| formula | space group | system | functional | remark | result |
|---|---|---|---|---|---|
| Co₃PtGeSi₃ | Pm, No. 6 | biaxial ε∥ = -1.2%, (001) plane | vdW-DF-cx | doubtful: it includes the strain energy of another functional's geometry | E_strain 2.295 meV per atom |
| GeTi₃O₈ | R3m, No. 160 | biaxial ε∥ = +2.4%, (0001) plane | DFT-PBEsol | - | E_strain 9.423 meV per atom; half-trace of the in-plane stress tensor (compression negative) 2.843 GPa |
| ordered In₀.₇₅Ga₀.₂₅Se₀.₇₅S₀.₂₅ | - | freestanding sheet, isotropic in-plane strain of +1.5% | DFT-PBEsol | - | E_strain 3.213 meV per atom; avg. in-plane σ2D (tension > 0) 1.071 N/m |
| C | - | freestanding sheet, isotropic in-plane strain of +3% | LCBOP (force field) | - | E_strain 52.86 meV per atom; avg. in-plane σ2D (tension > 0) 9.856 N/m |
| ordered In₀.₂₅Ga₀.₇₅N | Cm, No. 8 | biaxial ε∥ = -1.5%, (100) plane | DFT (LDA) | - | E_strain 7.076 meV per atom; half-trace of the in-plane stress tensor (compression negative) -6.024 GPa |
| L12 FeNi₃ | - | biaxial ε∥ = -3%, (001) plane | DFT (LDA) | doubtful: it includes the strain energy of another functional's geometry | E_strain -15.38 meV per atom |
| CuNaSe | P4/nmm, No. 129 | ε_[110] = -1.2%, uniaxial | DFT-PBEsol | - | E_strain 0.441 meV per atom |
| MgZnO2 | R-3m | +2% biaxial strain in the (0001) plane, other dimensions held | CHGNet 0.3.0 (machine-learned potential) | - | E_strain 8.784 meV per atom; half-trace of the in-plane stress tensor (compression negative) 6.756 GPa |
| eta2-CuAl | C2/m, No. 12 | biaxial ε∥ = -2.4%, (100) plane | EAM (force field) | - | E_strain 11.17 meV per atom; half-trace of the in-plane stress tensor (compression negative) -5.499 GPa |
| TaKO₃ | Pm3̄m, No. 221 | biaxial ε∥ = +2%, (001) plane | rSCAN | - | E_strain 14.81 meV per atom; half-trace of the in-plane stress tensor (compression negative) 9.257 GPa |
| NbNaO₃ | R3m, No. 160 | biaxial ε∥ = -1.5%, (0001) plane | PW91 | - | E_strain 4.774 meV per atom; half-trace of the in-plane stress tensor (compression negative) -4.085 GPa |
| TaTiSiGe | Pmmm, No. 47 | biaxial ε∥ = -1%, (001) plane | PET-OMat-S (machine-learned potential) | - | E_strain 1.610 meV per atom; half-trace of the in-plane stress tensor (compression negative) -1.643 GPa |
| TiRuIrAl | P4mm | +3% uniaxial strain along [001], other dimensions held | PET-MAD-S 1.6 (machine-learned potential) | - | E_strain 14.90 meV per atom; uniaxial stress (tension positive) 10.69 GPa |
| K₂Te | Fm3̄m, No. 225 | biaxial ε∥ = -0.5%, (110) plane | MACE-MPA-0 (machine-learned potential) | - | E_strain 0.200 meV per atom; half-trace of the in-plane stress tensor (compression negative) -0.137 GPa |
| Cd3SSeTe | P3m1 | +1.5% biaxial strain in the (0001) plane | PET-OMat-S (machine-learned potential) | - | E_strain 3.174 meV per atom; half-trace of the in-plane stress tensor (compression negative) 1.088 GPa |
| Cu₄ScY₃ | Im3̄m, No. 229 | biaxial ε∥ = -3%, (001) plane | PET-MAD-S 1.6 (machine-learned potential) | - | E_strain 14.60 meV per atom; half-trace of the in-plane stress tensor (compression negative) -3.965 GPa |
| WSSe | - | freestanding sheet, εxx = +4%, other strain components zero, x ∥ shortest lattice vector | GFN1-xTB (tight binding) | - | E_strain 15.32 meV per atom; σ2D (uniaxial, tensile positive) 3.823 N/m |
| hcp Ag | P6₃/mmc, No. 194 | +3% biaxial strain parallel to (0001), zero out-of-plane strain | PBE+D3(BJ) | doubtful | E_strain 20.77 meV per atom |
| Ga3B2As4Sb | R3m | +2% biaxial strain in the (0001) plane, other dimensions held | DFT-PBE | - | E_strain 8.227 meV per atom; half-trace of the in-plane stress tensor (compression negative) 3.038 GPa |
| Pb2SnTiO6 | P4mm | -3% uniaxial strain along [100] | DFT-PBEsol | - | E_strain 7.835 meV per atom; uniaxial stress (tension positive) -6.116 GPa |
| In2AlP2Sb | Imm2 | +1.5% biaxial strain in the (100) plane, other dimensions held | DFT-PBE | - | E_strain 4.794 meV per atom; half-trace of the in-plane stress tensor (compression negative) 1.815 GPa |
| Cu₂AgNi | R3m, No. 160 | ε_[0001] = +1%, uniaxial | MACE-MPA-0 (machine-learned potential) | - | E_strain 0.684 meV per atom; uniaxial stress (tension positive) 1.633 GPa |
| fluorite-type CoSi₂ | - | biaxial ε∥ = -1.2%, (001) plane | CHGNet 0.3.0 (machine-learned potential) | - | E_strain 0.783 meV per atom; half-trace of the in-plane stress tensor (compression negative) -1.241 GPa |
| MoSSe | P-6m2 | +2% biaxial strain in the (0001) plane, other dimensions held | DFT (LDA) | - | E_strain 11.41 meV per atom; half-trace of the in-plane stress tensor (compression negative) 5.009 GPa |
| Rb2WO4 | C2/m | +0.75% biaxial strain in the (001) plane | DFT-PBEsol | - | E_strain 0.238 meV per atom; half-trace of the in-plane stress tensor (compression negative) 0.419 GPa |
| ordered Hf₀.₅Ti₀.₅O₂ | P2/c, No. 13 | ε = +1% along [001], all other strain components zero | DFT-PBE | - | E_strain 1.034 meV per atom; uniaxial stress (tension positive) 3.228 GPa |
| SnGe3Si2N8 | Imm2 | +2% biaxial strain in the (001) plane, other dimensions held | DFT-PBEsol | - | E_strain 11.97 meV per atom; half-trace of the in-plane stress tensor (compression negative) 9.952 GPa |
| Ga5AlN6 | P3m1 | -3.6% biaxial strain in the (10-10) plane, other dimensions held | DFT-r2SCAN | - | E_strain 47.06 meV per atom; half-trace of the in-plane stress tensor (compression negative) -20.07 GPa |
| marcasite FeS₂ | - | +2% biaxial strain parallel to (001), zero out-of-plane strain | PET-MAD-S 1.6 (machine-learned potential) | - | E_strain 12.36 meV per atom; half-trace of the in-plane stress tensor (compression negative) 7.015 GPa |
| ZrTa3WC5 | Cm | +0.75% biaxial strain in the (010) plane | MACE-MPA-0 (machine-learned potential) | - | E_strain 2.649 meV per atom; half-trace of the in-plane stress tensor (compression negative) 4.943 GPa |
| Hg2SSe | P3m1 | +1.2% biaxial strain in the (0001) plane | DFT-PBEsol | - | E_strain 1.845 meV per atom; half-trace of the in-plane stress tensor (compression negative) 1.030 GPa |
| theta-Al2Cu | I4/mcm | +3% biaxial strain in the (001) plane, other dimensions held | EAM (force field) | - | E_strain 21.82 meV per atom; half-trace of the in-plane stress tensor (compression negative) 7.392 GPa |